Simulation summary

formula, space group, case, theory, remark, result
SrNiSeO6, P312, -, r²SCAN+rVV10, -, formation energy -1.51 eV per atom
TaAu2Ga, Cmmm, -, HSE03, -, atomic volume 17.1 Å³ per atom
Sr2CuO2F, R-3m, -, r2SCAN, -, atomic volume 18.3 Å³ per atom
Ga3PSb2, P3m1, 2 GPa, mBEEF, -, atomic volume 25.1 Å³ per atom
LiSr2AgO4, P4/mmm, -1.5% uniaxial deformation along [001], MACE-MPA-0+D3(BJ) (machine-learned potential), -, lowest Γ-point phonon frequency excluding acoustic modes (imaginary reported as negative) 101.3 1/cm
Al3BAs3Sb, P3m1, at the lattice parameters of Al3BP3Sb, r2SCAN, without LO-TO splitting, highest optical phonon frequency at Γ 586 1/cm
Ta2WAl, Fm-3m, -, LDA (VWN), -, density of states N(E) averaged over approximately EF ± 0.2 eV 1.130 states/eV per atom; average electron speed at the Fermi level 2.712 10⁵ m/s
H, P63/mmc, at 4 GPa, PET-MAD-S 1.6+D3(BJ) (machine-learned potential), -, lowest Γ-point phonon frequency excluding acoustic modes (imaginary reported as negative) -376.3 1/cm
La2CN2O2, P-3m1, -, r2SCAN, -, atomic volume 16.6 Å³ per atom
VAg3Au, Cmcm, -, r2SCAN, not the ground state; doubtful, average distance d_avg from Ag to the 12 nearest atoms 2.866 Å
NbMoRh2Al4, P-4m2, -, PBEsol, -, lowest Γ-point phonon frequency excluding acoustic modes (imaginary reported as negative) 97.16 1/cm
Ga4TeSeS2, Cm, -, PBEsol+D3(BJ), -, formation energy -0.58 eV per atom
LaPbO2Br, I4mm, -, r2SCAN, -, harmonic average of the effective mass of holes over crystal directions 2.475 m₀
TiAuAl, I4mm, -, PBEsol, -, "lowest Γ-point phonon frequency excluding acoustic modes (imaginary reported as negative) 126.5 1/cm; ρab (phonon-limited, 300 K) 18.41 μΩ cm; phonon contribution to the c-axis resistivity at 300 K 18.21 μΩ cm; EPC constant λ 0.299; conduction-electron mean free path at 300 K 8.442 nm"
V2W, C2/m, -, HSE12s, -, atomic volume 14.0 Å³ per atom
HfAuAl, F-43m, -, HSE06, -, calculated lowest direct bandgap 1.059 eV